DFT results

An In atom (bonded to 5 O; 3.70 Å from the defect) at an O vacancy (charge +2; the missing O was bonded to 1 In and 2 Zn; nearest metals In at 2.2 Å, Zn at 2.4 Å, Zn at 2.5 Å, Ga at 2.7 Å and Ga at 2.8 Å) in amorphous InGaZnO<sub>4</sub> (a-InGaZnO<sub>4</sub>) was studied in LAK on r²SCAN geometries (remark: such values missed their lab check, which had only other elements; a learned potential made the glass), where its quadrupole coupling C_Q of ¹¹⁵In equals 196 MHz.